Simulation summary

With the study of doping limits (r2SCAN+rVV10, against HSE06's band edges), we obtain for double perovskite NaLaMgTeO6 a n-type doping limit below the conduction-band bottom of 1.30 eV and a p-type doping limit above the valence-band top of 2.03 eV.

With the study of doping limits (r2SCAN+rVV10, against HSE06's band edges), we obtain for orthorhombic YInTe3 (Cmc2_1) a n-type doping limit below the conduction-band bottom of -0.05 eV and a p-type doping limit above the valence-band top of 0.04 eV.

Calculations on HoTeI (Pmmn) with the study of doping limits (r2SCAN+rVV10, against HSE06's band edges) yield a n-type doping limit below the conduction-band bottom of -0.57 eV and a p-type doping limit above the valence-band top of 0.24 eV.

Calculations on Zn2AlO2N (Cmc21) with the study of doping limits (r2SCAN, against HSE06's band edges) yield a n-type doping limit below the conduction-band bottom of 0.30 eV and a p-type doping limit above the valence-band top of 1.92 eV.

With the study of doping limits (r2SCAN, against HSE06's band edges), we obtain for hexagonal Lu2CSe (P6_3/mmc) a n-type doping limit below the conduction-band bottom of -1.82 eV and a p-type doping limit above the valence-band top of -0.11 eV.

Calculations on Ag2Al2Te3S (C2) with the study of doping limits (r2SCAN+rVV10, against HSE06's band edges) yield a n-type doping limit below the conduction-band bottom of 1.023 eV and a p-type doping limit above the valence-band top of -0.03 eV.

Calculations on orthorhombic Zn2GaO2N (Cmc2_1) with the study of doping limits (r2SCAN+rVV10, against HSE06's band edges) yield a n-type doping limit below the conduction-band bottom of -0.64 eV and a p-type doping limit above the valence-band top of 2.19 eV.

With the study of doping limits (r2SCAN+rVV10, against HSE06's band edges), we obtain for HfSe2 (R-3m) a n-type doping limit below the conduction-band bottom of -1.06 eV and a p-type doping limit above the valence-band top of -0.01 eV.

With the study of doping limits (r2SCAN+rVV10, against HSE06's band edges), we obtain for hexagonal aluminum monosulfide (AlS) (P6_3/mmc) a n-type doping limit below the conduction-band bottom of -1.05 eV.

Calculations on rhombohedral Ba3Ta4O12F2 (R-3m) with the study of doping limits (r2SCAN, against HSE06's band edges) yield a n-type doping limit below the conduction-band bottom of 0.60 eV and a p-type doping limit above the valence-band top of 2.13 eV.

Calculations on monoclinic Ag2PdPt3S8 (P2/m) with the study of doping limits (r2SCAN+rVV10, against HSE06's band edges) yield a n-type doping limit below the conduction-band bottom of -0.76 eV and a p-type doping limit above the valence-band top of 0.01 eV.

With the study of doping limits (r2SCAN, against HSE06's band edges), we obtain for rhombohedral PbSi4Te4Se (R3m) a n-type doping limit below the conduction-band bottom of 0.92 eV and a p-type doping limit above the valence-band top of -0.26 eV.

Calculations on orthorhombic Ba2Ge2Te5 (Pna2_1) with the study of doping limits (r2SCAN+rVV10, against HSE06's band edges) yield a n-type doping limit below the conduction-band bottom of -0.13 eV.

Calculations on half-Heusler TbNiBi with the study of doping limits (r2SCAN, against HSE06's band edges) yield a n-type doping limit below the conduction-band bottom of -0.642 eV and a p-type doping limit above the valence-band top of -1.02 eV.

Calculations on monoclinic InNb3O9 (P2_1) with the study of doping limits (r2SCAN, against HSE06's band edges) yield a n-type doping limit below the conduction-band bottom of 0.25 eV and a p-type doping limit above the valence-band top of 2.32 eV.

With the study of doping limits (r2SCAN, against HSE06's band edges), we obtain for orthorhombic Sc2SeS2 (Immm) a n-type doping limit below the conduction-band bottom of -0.44 eV, a p-type doping limit above the valence-band top of 0.53 eV and a lower doping limit of -0.44 eV.